| compound | symmetry | system | method | remark | result | experiment |
|---|---|---|---|---|---|---|
| beta-BeO | - | +3% biaxial strain parallel to (100), zero out-of-plane strain | HSE06+BSE | - | imaginary part of the refractive index at 193 nm 0.000 | - |
| triclinic C4H20Cl6Ir2O6 | #2 | -1.6% equibiaxial strain in (001) | rVV10 | - | volume 10.9 Å³/atom | - |
| rhombohedral Al3RhMg2 | #166 | at p = 5 GPa | HSE06 | - | theoretical E_g 0.00 eV | - |
| tetragonal TiGeO4 | #119 | in the TiVO4 lattice | HSE06 | - | theoretical E_g 3.96 eV | - |
| trigonal PtGe4 | #152 | - | PBEsol | without LO-TO splitting | top zone-centre optical mode 230 cm-1 | - |
| Hf2V6SiGe3 | C2 | - | PBEsol | - | volume 14.8 Å³/atom | - |
| tetragonal SnLaO2Br | #107 | - | r2SCAN | - | ΔH_f -2.55 eV atom⁻¹ | - |
| tetragonal ordered InP0.25Sb0.75 | #121 | - | LAK | - | ΔH_f -0.34 eV atom⁻¹ | - |
| monoclinic Ni2MnPt2Fe2 | #12 | - | PET-OMat-S (machine-learned potential) | without LO-TO splitting | top zone-centre optical mode 259 cm-1 | - |
| WZnAl2 | I-4m2 | - | HSE06 | - | theoretical E_g 0.00 eV | - |
| tetragonal WTiRb2N4 | #82 | - | r2SCAN | - | electron effective mass 0.58 m_0 | - |
| rhombohedral GaW2C | #160 | - | PET-OMAD-S (machine-learned potential) | - | volume 12.9 Å³/atom | - |
| tetragonal Co7GeSi6 | #123 | - | SevenNet-0 (machine-learned potential) | - | lowest Γ-point phonon frequency excluding acoustic modes (imaginary reported as negative) -43.20 cm-1 | - |
| orthorhombic Al2ScLaO6 | #44 | -1.6% equibiaxial strain in (001) | r2SCAN | - | unit-cell parameter a 5.215 angstrom; lattice constant b 7.295 angstrom; unit-cell edge length c 5.277 angstrom; crystal density 5.521 g/cm^3; average nearest-neighbor distance ⟨d_NN⟩ 1.946 angstrom; smallest first-neighbour distance of scandium 2.173 angstrom | - |
| scheelite-type VLuO4 | - | - | PBEsol | doubtful: two programs disagree under PBEsol | imaginary part of the refractive index at 193 nm 1.064 | - |
| Ag3BiSe4 | P-43m | - | HSE06 | - | electronic density of states near the Fermi level (within about 0.2 eV) 0.212 states/eV per atom | - |
| cubic InWCa2O6 | #225 | at p = 6 GPa | LDA | doubtful: the average over energy may be far from the value at the Fermi level itself, and can even change the other way | electronic density of states near the Fermi level (within about 0.2 eV) 0.698 states/eV per atom | - |
| 1T-PdSe2 | - | uniaxial strain ∥ [0001]: +2.4%, transverse dimensions constant | HSE06 | - | theoretical E_g 0.00 eV | PdSe2 (orthorhombic, Pbca): band gap = 0.4 eV (polycrystal, thermal gap, p-type) |
| tetragonal GaNaGeSe4 | #82 | in the AgGaGeSe4 lattice | PBEsol | - | incompressibility 36 GPa | - |
| tetragonal NiGe | #139 | - | BEEF-vdW | - | electronic density of states near the Fermi level (within about 0.2 eV) 0.539 states/eV per atom; average electron speed at the Fermi level 4.985 10⁵ m/s; E − E(P213) -4.80 meV atom⁻¹ | - |
| monoclinic Ga2AlIn5PAs7 | #6 | - | GW (G0W0 from HSE06) | - | theoretical E_g 0.87 eV | - |
| monoclinic Ag3Sc3Te2Se4 | #12 | - | HSEsol | - | theoretical E_g 1.23 eV | - |
| triclinic CuPS3 | #2 | - | PET-MAD-S 1.6 (machine-learned potential) | - | volume 22.4 Å³/atom | - |
| Ti3NbRu3Co | P4mm | - | CHGNet 0.3.0 (machine-learned potential) | - | volume 14.7 Å³/atom | - |